DFT results

When a neutral S-on-Se antisite defect (site 3 of 3) in monoclinic Hf2Zr2S5Se3 (Pm, #6) (24-atom simulation cell, with respect to the elemental phases) is calculated with r²SCAN+D3(BJ), the formation energy is -0.5 eV. We ran LDA on a neutral missing N atom (site 2 of 7) in monoclinic Ga6AlN7 (Cm, #8) (28-atom simulation cell, with respect to the elemental phases) (remark: doubtful: it includes the strain energy of another functional's geometry) and found that its formation energy is 4.3 eV.